{"compound": "diamond cubic Si", "space_group": "Fd-3m", "system": "interstitial C next to interstitial O, charge +1, Cs symmetry, atom: the defect's C, with 3 Si as neighbours", "method": "r2SCAN", "largest wavenumber from the one-atom partial Hessian (rest of the lattice frozen) [cm^-1]": 989, "second-highest vibrational wavenumber from the single-atom partial Hessian (all other atoms frozen) [cm^-1]": 696, "Einstein wavenumber along the softest principal axis (all other atoms fixed) [cm^-1]": 316}
{"compound": "monoclinic HfO2", "space_group": "P21/c", "system": "Sc on Hf's site next to interstitial H, charge 0, C1 symmetry, atom: the defect's H, with 1 O and 1 Sc as neighbours", "method": "r2SCAN", "largest wavenumber from the one-atom partial Hessian (rest of the lattice frozen) [cm^-1]": 3254, "second-highest vibrational wavenumber from the single-atom partial Hessian (all other atoms frozen) [cm^-1]": 931, "Einstein wavenumber along the softest principal axis (all other atoms fixed) [cm^-1]": 824}
{"compound": "2H-tungsten diselenide", "system": "H_{i} center, 2H polytype, at the measured lattice, charge +1, D3h symmetry, atom: the defect's H, with 3 W as neighbours", "method": "r2SCAN", "largest wavenumber from the one-atom partial Hessian (rest of the lattice frozen) [cm^-1]": 1352, "second-highest vibrational wavenumber from the single-atom partial Hessian (all other atoms frozen) [cm^-1]": 1347, "Einstein wavenumber along the softest principal axis (all other atoms fixed) [cm^-1]": 788}
{"compound": "4H-silicon carbide", "system": "F_{C} center, 4H polytype, charge +1, Cs symmetry, atom: the defect's F, with 2 Si as neighbours", "method": "RPBE at r2SCAN's lattice", "largest wavenumber from the one-atom partial Hessian (rest of the lattice frozen) [cm^-1]": 350}
{"compound": "beta-silicon nitride", "space_group": "No. 176", "system": "Si_{N}–V_{N} pair, charge +2, C1 symmetry, atom: the defect's Si, with 1 N and 3 Si as neighbours", "method": "PBEsol at r2SCAN's lattice", "largest wavenumber from the one-atom partial Hessian (rest of the lattice frozen) [cm^-1]": 531}
{"compound": "monoclinic zirconia", "system": "H_{i} center, charge +1, C1 symmetry, atom: the defect's H, with 1 O and 1 Zr as neighbours", "method": "r2SCAN", "largest wavenumber from the one-atom partial Hessian (rest of the lattice frozen) [cm^-1]": 3413, "second-highest vibrational wavenumber from the single-atom partial Hessian (all other atoms frozen) [cm^-1]": 896, "Einstein wavenumber along the softest principal axis (all other atoms fixed) [cm^-1]": 728}
{"compound": "zircon-type hafnium silicate", "system": "P_{Si} center, charge -1, Cs symmetry, atom: the defect's P, with 3 O and 1 Si as neighbours", "method": "HSE06 at r2SCAN's lattice", "largest wavenumber from the one-atom partial Hessian (rest of the lattice frozen) [cm^-1]": 739}
{"compound": "zinc-blende Si0.5Ge0.5", "space_group": "No. 216", "system": "V_{Si}–H_{i} pair, an ordered alloy, charge -1, C3v symmetry, atom: the defect's H, with 1 Ge as neighbours", "method": "r2SCAN", "remark": "the ground state's spin is unsure; another spin is lower in r2SCAN", "largest wavenumber from the one-atom partial Hessian (rest of the lattice frozen) [cm^-1]": 2028, "second-highest vibrational wavenumber from the single-atom partial Hessian (all other atoms frozen) [cm^-1]": 527, "Einstein wavenumber along the softest principal axis (all other atoms fixed) [cm^-1]": 510}
{"compound": "monoclinic gallium oxide", "system": "C_{O} center, charge +4, at a 4-fold site of Ga and a 3-fold site of O, C1 symmetry, atom: the defect's C, with 3 O as neighbours", "method": "r2SCAN", "remark": "further local modes may be missing", "largest wavenumber from the one-atom partial Hessian (rest of the lattice frozen) [cm^-1]": 1268, "second-highest vibrational wavenumber from the single-atom partial Hessian (all other atoms frozen) [cm^-1]": 1241, "Einstein wavenumber along the softest principal axis (all other atoms fixed) [cm^-1]": 686}
{"compound": "wurtzite gallium nitride", "system": "V_{Ga}–F_{i} pair, charge -2, Cs symmetry, atom: the defect's F, with 1 N as neighbours", "method": "r2SCAN", "largest wavenumber from the one-atom partial Hessian (rest of the lattice frozen) [cm^-1]": 626, "second-highest vibrational wavenumber from the single-atom partial Hessian (all other atoms frozen) [cm^-1]": 158, "Einstein wavenumber along the softest principal axis (all other atoms fixed) [cm^-1]": 148}
{"compound": "alpha-quartz silica", "system": "Hf_{Si}–O_{i} pair, charge -2, C1 symmetry, atom: the defect's O, with 1 Si and 1 Hf as neighbours", "method": "HSE06 at r2SCAN's lattice", "largest wavenumber from the one-atom partial Hessian (rest of the lattice frozen) [cm^-1]": 796}
{"compound": "Si2N2O (disilicon dinitride oxide)", "space_group": "No. 36", "system": "C_{N} center, charge -1, C1 symmetry, atom: the defect's C, with 3 Si as neighbours", "method": "PBEsol at r2SCAN's lattice", "largest wavenumber from the one-atom partial Hessian (rest of the lattice frozen) [cm^-1]": 1011}
{"compound": "CuAu-I ordered In0.5Ga0.5As", "space_group": "No. 115", "system": "C_{As} center, In and Ga in alternate (001) planes (the real alloy is mostly random), charge -1, C2v symmetry, atom: the defect's C, with 2 Ga and 2 In as neighbours", "method": "r2SCAN", "largest wavenumber from the one-atom partial Hessian (rest of the lattice frozen) [cm^-1]": 536, "second-highest vibrational wavenumber from the single-atom partial Hessian (all other atoms frozen) [cm^-1]": 519, "Einstein wavenumber along the softest principal axis (all other atoms fixed) [cm^-1]": 502}
{"compound": "InGaZnO4 (IGZO)", "space_group": "No. 10", "system": "Si_{Ga}–Zn_{Ga} pair, Ga and Zn ordered in rows, charge 0, C1 symmetry, atom: the defect's Si, with 4 O as neighbours", "method": "r2SCAN", "largest wavenumber from the one-atom partial Hessian (rest of the lattice frozen) [cm^-1]": 673, "second-highest vibrational wavenumber from the single-atom partial Hessian (all other atoms frozen) [cm^-1]": 632, "Einstein wavenumber along the softest principal axis (all other atoms fixed) [cm^-1]": 535}